| Crystal | Space group | Functional | Calculated band gap [eV] |
|---|---|---|---|
| trigonal NaLa2Th2Pa | No. 164 | r2SCAN | 0.0 |